reaction MoCp(CO)2(NO)* → MoCp(CO)(NO)* + CO* on Mo(321) precovered with 10.8 NH per nm², 1.67 nm² cell
functional: harmonic transition-state theory on RPBE//rev-vdW-DF2
remark: the saddle has no imaginary mode on a rigid slab; an earlier saddle may be higher; may be too fast, as any rise to the separated fragments isn't counted
decadic logarithm of the reactive sticking coefficient at 300 °C in the absence of blocking by the layer: -22.6

reaction Co(iPr-amd)2* → Co(CH3CH(CH3)NC(CH3)NC(CH3)CH3)(iPr-amd)* + H* on Co/Si-terminated CoSi(100) precovered with 3.8 I per nm², 1.56 nm² cell, iPr-amd: N,N'-diisopropylacetamidinate
functional: harmonic transition-state theory on rev-vdW-DF2
remark: this method missed its lab check on clean surfaces' barriers; the program warned about an electronic state; the search may have missed a lower arrangement of the layer; any barrier to entering the layer is left out; may be too fast, as any rise to the separated fragments isn't counted
decadic logarithm of the reactive sticking coefficient at 300 °C in the absence of blocking by the layer: 0.0

HCOOH* dissociating to HCO* + OH* on Ir(111) carrying 1.9 preadsorbed (Cp) per square nanometre, 1.61 nm² cell
functional: harmonic transition-state theory on r²SCAN+rVV10//rev-vdW-DF2
remark: the same calculation in rev-vdW-DF2 missed its lab check on clean surfaces' barriers; the layer has a lower arrangement that the search missed; any barrier to entering the layer is left out
decadic logarithm of the reactive sticking coefficient at 300 °C in the absence of blocking by the layer: -0.2

RhF₆* dissociation to RhF₅* + F* on CO/Rh(111) with 7.9 CO species/nm², 1.01 nm² cell
functional: harmonic transition-state theory on optB88-vdW//rev-vdW-DF2
remark: the same calculation in rev-vdW-DF2 missed its lab check on clean surfaces' barriers; any barrier to entering the layer is left out; may be too fast, as any rise to the separated fragments isn't counted
decadic logarithm of the reactive sticking coefficient at 300 °C in the absence of blocking by the layer: 0.0

reaction SiCl₃OH* → SiCl₃* + OH* on Si-terminated tetragonal WSi₂(112) precovered with 12.9 O per nm², 1.24 nm² cell
functional: harmonic transition-state theory on optB88-vdW//rev-vdW-DF2
remark: the same calculation in rev-vdW-DF2 missed its lab check on clean surfaces' barriers; the surface itself rearranges; may include a further rebuilding of the surface; only an estimate, as no saddle converged
decadic logarithm of the reactive sticking coefficient at 300 °C in the absence of blocking by the layer: -9.2

RhCl₃* → RhCl₂* + Cl* on Si-terminated RhSi(011) (MnP type, b < a < c) with 8.2 I nm⁻² preadsorbed, 1.58 nm² cell
functional: harmonic transition-state theory on optB88-vdW//rev-vdW-DF2
remark: the same calculation in rev-vdW-DF2 missed its lab check on clean surfaces' barriers; the saddle has no imaginary mode on a rigid slab; may be too fast, as any rise to the separated fragments isn't counted
decadic logarithm of the reactive sticking coefficient at 300 °C in the absence of blocking by the layer: 0.0

reaction Al(CH3CH(CH2)CH3)3* → Al(CH3CH(CH2)CH3)2* + CH3CH(CH2)CH3* on Al-terminated θ-CuAl2(001) precovered with 5.5 I per nm², 1.83 nm² cell
functional: harmonic transition-state theory on rev-vdW-DF2
remark: this method missed its lab check on clean surfaces' barriers; the surface itself rearranges; the layer rearranges into a higher form than its reference, and a lower one may exist; the search may have missed a lower arrangement of the layer; only an estimate, as no saddle converged; may be too fast, as any rise to the separated fragments isn't counted
decadic logarithm of the reactive sticking coefficient at 300 °C in the absence of blocking by the layer: -8.1

reaction Ru(tmm)(CO)3* → Ru(CH2C(CH)CH2)(CO)3* + H* on Ru(10-15) precovered with 8.9 CO per nm², 1.69 nm² cell, tmm: trimethylenemethane
functional: harmonic transition-state theory on optB88-vdW//rev-vdW-DF2
remark: the same calculation in rev-vdW-DF2 missed its lab check on clean surfaces' barriers; may be too fast, as any rise to the separated fragments isn't counted
decadic logarithm of the reactive sticking coefficient at 300 °C in the absence of blocking by the layer: 0.0

reaction Sc(acac)3* → Sc(acac)2* + acac* on Al/Sc-terminated Al3Sc(111) precovered with 10.3 Sc per nm², 2.03 nm² cell, acac: acetylacetonate
functional: harmonic transition-state theory on rev-vdW-DF2
remark: this method missed its lab check on clean surfaces' barriers; the saddle has no imaginary mode on a rigid slab; may be too fast, as any rise to the separated fragments isn't counted
log10 of the reaction probability per incident gas molecule at 300 °C: 0.0

reaction Pt(CH3)2(CO)2* → Pt(CH2)(CH3)(CO)2* + H* on Si-terminated PtSi(011) (axes b < a < c) precovered with 3.8 N(CH3)2 per nm², 1.58 nm² cell
functional: harmonic transition-state theory on RPBE//rev-vdW-DF2
remark: may be too fast, as any rise to the separated fragments isn't counted
decadic logarithm of the reactive sticking coefficient at 300 °C in the absence of blocking by the layer: -28.4

reaction SiH3N(CH3)2* → N(CH3)2* + SiH3* on Si-terminated IrSi(011) (axes b < a < c) precovered with 5.1 F per nm², 1.57 nm² cell
functional: harmonic transition-state theory on RPBE//rev-vdW-DF2
remark: the surface itself rearranges; any barrier to entering the layer is left out; only an estimate, as no saddle converged; may be too fast, as any rise to the separated fragments isn't counted
decadic logarithm of the reactive sticking coefficient at 300 °C in the absence of blocking by the layer: -15.8

reaction MoH2Cp2* → MoHCp2* + H* on Si-terminated tetragonal MoSi2(112) precovered with 6.1 Cl per nm², 1.65 nm² cell
functional: harmonic transition-state theory on RPBE//rev-vdW-DF2
remark: the surface itself rearranges; the layer rearranges into a higher form than its reference, and a lower one may exist; the search may have missed a lower arrangement of the layer; may include a further rebuilding of the surface; getting through the layer probably has a higher barrier; may be too fast, as any rise to the separated fragments isn't counted
decadic logarithm of the reactive sticking coefficient at 300 °C in the absence of blocking by the layer: -24.1

SiH₂Cl₂* → SiHCl₂* + H* step on Si-terminated TaSi₂(101̄2) at a CH₃O precoverage of 7.9 nm⁻², 1.53 nm² cell
functional: harmonic transition-state theory on rev-vdW-DF2
remark: this method missed its lab check on clean surfaces' barriers; the layer has a lower arrangement that the search missed; the surface itself rearranges; counts from the reactant's rearranged layer; the top may be too high, as its layer is in a higher form than the reactant's; the search may have missed a lower arrangement of the layer; may include a further rebuilding of the surface; the barrier may be too low, as DFT didn't follow the whole path
decadic logarithm of the reactive sticking coefficient at 300 °C in the absence of blocking by the layer: -8.0

Al(CH₃)₃* dissociation to Al(CH₃)₂* and CH₃* on the Al-terminated Al₃Ta(110) surface at a precoverage of 8.6 Cl nm⁻², 1.4 nm² cell
functional: harmonic transition-state theory on RPBE//rev-vdW-DF2
remark: the layer has a lower arrangement that the search missed; the surface itself rearranges; counts from the reactant's rearranged layer; the top may be too high, as its layer is in a higher form than the reactant's; may include a further rebuilding of the surface; any barrier to entering the layer is left out; only an estimate, as no saddle converged
decadic logarithm of the reactive sticking coefficient at 300 °C in the absence of blocking by the layer: -17.0

reaction Ni(iPr-amd)2* → Ni(iPr-amd)* + iPr-amd* on Al/Ni-terminated NiAl(110) precovered with 8.5 H per nm², 1.64 nm² cell, iPr-amd: N,N'-diisopropylacetamidinate
functional: harmonic transition-state theory on rev-vdW-DF2
remark: this method missed its lab check on clean surfaces' barriers; the barrier may be far too high, as the path may not begin at the reactant's lowest pose; the surface itself rearranges; any barrier to entering the layer is left out; DFT didn't follow the whole path; may be too fast, as any rise to the separated fragments isn't counted
decadic logarithm of the reactive sticking coefficient at 300 °C in the absence of blocking by the layer: -1.1

SiHCl₃(a) → SiHCl₂(a) + Cl(a) on Si-terminated NbSi₂(101̄2) predosed to a coverage of 16.3 F atoms/nm², 1.53 nm² cell
functional: harmonic transition-state theory on RPBE//rev-vdW-DF2
remark: the layer has a lower arrangement that the search missed; the barrier may be too high, as the path starts above the reactants' lowest state; the surface itself rearranges; the layer rearranges into a higher form than its reference, and a lower one may exist; may include a further rebuilding of the surface
decadic logarithm of the reactive sticking coefficient at 300 °C in the absence of blocking by the layer: -55.5